At the GGA-PBE level, the (110) surface plane of cubic Cu (copper) [Fm-3m] (slab thickness = 5.0 Å) shows a mean density of states in a window of roughly ±0.2 eV centred on EF of 0.346 states/eV per atom.